DFT results

Formula  System  Functional  Remark  Result
α-cristobalite SiO2(101) with 4.9 ≡Si-OH per nm² (one OH per surface Si bearing it)  etch step (*O)3Si(OH) + H2O(g) + H2O(g) → (*O)2Si(OH)2 + *OH + H2O(g) (H2O breaking the Si-O back bond, with a second H2O as the proton's relay), 1.63 nm² slab cell  r2SCAN+rVV10  -  Bader charge of the reacting Si at the TS 3.35 e
amorphous Si3N4 with 4.3 NH2 and 4.3 NH per nm²  reaction [C2H2N3]* + HfCp(NMe2)3 → NMe2* + [C2H2N3]Hf(C5H5)(NMe2)2 (HfCp(NMe2)3 = (cyclopentadienyl)tris(dimethylamido)hafnium) at a full inhibitor layer of 1,2,4-triazole (bound by triazole + NH2* → C2H2N3* + NH3; 3.4 per nm²), less one molecule per cell,, 1.16 nm² cell  r2SCAN+rVV10  one patch of a glass that a learned potential made; the slab has a lower form  net Bader charge of the reacting Si atom at the TS 3.05 e; net Bader charge of the reacting Hf atom at the TS 2.40 e